Simulation summary

According to r²SCAN, YbHfIr₂ in P4/mmm, no. 123 has a resistivity times mean free path along worst axis of 20.2 ×10⁻¹⁶ Ω m² and a spin polarisation of current of 44 %.

According to r²SCAN+rVV10, Ca8Bi5P in I-4 has a resistivity times mean free path along worst axis of 47.6 ×10⁻¹⁶ Ω m².

At the r²SCAN level, Cu₃Au₄Ga₂ in C2/m, no. 12 shows a resistivity times mean free path along worst axis of 10.9 ×10⁻¹⁶ Ω m².

At the r²SCAN level, Ti₄AuGaN₂ in P6̄m2, no. 187 shows a resistivity times mean free path along worst axis of 23.4 ×10⁻¹⁶ Ω m².

At the r²SCAN level, Sr2NiCu3As4 in P-4m2 shows a resistivity times mean free path along worst axis of 33.8 ×10⁻¹⁶ Ω m².

According to r²SCAN, HfCo₂Cu in P4/mmm, no. 123 has a resistivity times mean free path along worst axis of 25.5 ×10⁻¹⁶ Ω m² and a spin polarisation of current of -30 %.

At the r²SCAN level, Ni2RuRh3 in Fddd shows a resistivity times mean free path along worst axis of 11.4 ×10⁻¹⁶ Ω m² and a spin polarisation of current of -20 %.

According to r²SCAN, LaMgGa in P6̄2m, no. 189 has a resistivity times mean free path along worst axis of 182 ×10⁻¹⁶ Ω m².

According to r²SCAN+U+rVV10, K₃LiMn₂Br₉ in P3̄m1, no. 164 has a resistivity times mean free path along worst axis of 303 ×10⁻¹⁶ Ω m² and a spin polarisation of current of 100 %.

According to r²SCAN+U, NaLiCrCl₆ in P312, no. 149 has a resistivity times mean free path along worst axis of 101 ×10⁻¹⁶ Ω m² and a spin polarisation of current of 100 %.

According to r²SCAN, UCuSb₂ in P2₁/m, no. 11 has a resistivity times mean free path along worst axis of 50.1 ×10⁻¹⁶ Ω m² and a spin polarisation of current of -58 %.

At the r²SCAN level, Hf2ZrAl in P4/mmm shows a resistivity times mean free path along worst axis of 14.9 ×10⁻¹⁶ Ω m².